First-principles data

We ran DFT-r2SCAN on a neutral La vacancy defect (v(La)) in LaAu2Si2 (#139) (under lanthanum-rich conditions) and found that its E_form is 4.60 eV.
We ran DFT-HSE06 on Bi7V24SbO72 (#5) and found that its calculated band gap in the presence of spin-orbit coupling is 3.47 eV.
We ran the study of adsorption in HSE06 (starting from r2SCAN's structures) on the (31-1) surface of Zr2V2C3 (C2/m) and found that its E_ad of H using HSE06 is -1.27 eV.
We ran r2SCAN+rVV10 on La2GaGe2 (#12) and found that its calculated density is 6.56 g/cc, its energy relative to competing phases is 19 meV atom⁻¹, its cohesive energy per atom is 4.81 eV/atom and its electronic density of states at the Fermi level N(E_F) is 0.26 per eV per atom.
When YNb3O9 (#15) is calculated with DFT-r2SCAN, the net spin moment is 0.00 μ_B/atom.
When the (1 0 0) surface of Cu3Ru4O12 (#204) is calculated with BEEF-vdW, on RPBE's structures, the E_ads(O) from BEEF-vdW is 1.50 eV, the BEEF-vdW adsorption energy of OOH is 3.13 eV and the oxygen adsorption energy minus OOH adsorption energy calculated with the BEEF-vdW functional is -1.63 eV.
When PdGeSb (#14) is calculated with r2SCAN+rVV10, the shear modulus of elasticity is 49 GPa and the tensile modulus is 127 GPa.
We ran the study of adsorption in HSE06+D4 (starting from r2SCAN's structures) on the (11-20) surface of wurtzite zinc telluride (#186) and found that its E_ads of CO (HSE06+D4) is -0.33 eV.
When Pd3Tl2S2 (R-3m) is calculated with DFT-r2SCAN, the K_0 is 61 GPa.
When Bi2MgSnO6 (#146) is calculated with DFT-HSE06, the calculated direct band gap is 4.48 eV and the calculated band gap in the presence of spin-orbit coupling is 3.80 eV.
When InGeTe (#166) is calculated with DFT-HSE06, the net spin moment is 0.00 μ_B/atom.
We ran DFT-r2SCAN on Mn2Fe (#139) and found that its calculated density is 7.06 g/cc, its energy relative to competing phases is 50 meV atom⁻¹, its cohesive energy per atom is 3.66 eV/atom and its electronic density of states at the Fermi level N(E_F) is 0.72 per eV per atom.
We ran DFT-r2SCAN on Pt3Al (Pm-3m) and found that its shear modulus of elasticity is 101 GPa and its tensile modulus is 266 GPa.
We ran r2SCAN+rVV10 on CrB-type vanadium monoboride (#63) and found that its K_0 is 292 GPa.
When Fe3GaB (#12) is calculated with DFT-r2SCAN, the atomic volume is 11.0 A^3/atom.
When Ba8IrO2 (#12) is calculated with DFT-r2SCAN (remark: the magnetic order is undecided), the highest magnetic moment on any atom is 0.03 Bohr magnetons, the J_s is 0.01 T and the Fermi-level spin polarization magnitude is 5 %.